Si(100)-(2×1), with one OH and one H on each dimer, and every OH on the same side of the row, gain peak (mostly the antisymmetric deformation of CH3 bonded to Si) in the infrared difference spectrum (after less before, reacting groups only, field normal to the surface, 20 cm-1 line width) of the step O-H* + SiMe3(NMe2) → O-SiMe3* + HNMe2, 1.2 nm² cell by r2SCAN+rVV10 (remark: not checked against measurements; the product may have lower forms) → infrared intensity gained (per cell, as that of one line of the same height) 5.5 km/mol
H at an interstitial site in amorphous Sn-Zn oxide (Sn:Zn = 1:1 at. ratio) by r2SCAN (remark: a learned potential made the glass; not checked against measurements; the RPA puts such levels lower in energy) → standard deviation over sites of the transition level (+1/-1, counting only the hydride at -1) 0.18 eV
a-InZnO (In:Zn = 1:1), O atom (bonded to 1 In and 3 Zn; 2.96 Å from the defect) at an O vacancy (charge 0; the missing O was bonded to 4 In; nearest metals In at 1.4 Å, In at 2.0 Å, In at 2.4 Å, In at 2.5 Å and Zn at 3.3 Å) by HSE06 on r2SCAN geometries (remark: such values missed their lab check; a learned potential made the glass) → quadrupole coupling C_Q of ¹⁷O -2.07 MHz
pristine C54 TiSi₂(001), surface Si atom (bonded to 2 Si and 4 Ti, and to Ti of the adsorbate; 0.1 Å below the adsorbate-free surface's top heavy atom) beside reacted TiCp(NMe2)3 (split into C6H18N3Ti (on Si and Ti) and C5H5 (on Ti)), at a coverage of 0.64/nm² by RPBE ΔSCF on r2SCAN+rVV10 geometries (remark: its lab check passed, but had no case like this; the thin slab distorts; the surface is metastable, as it has a lower form; other products may be lower) → core-level Si 2p3/2 binding energy (from the Fermi level, calibrated to one measured line) 98.94 eV, core-level Si 2p3/2 binding-energy shift (relative to the substrate's own line) -0.14 eV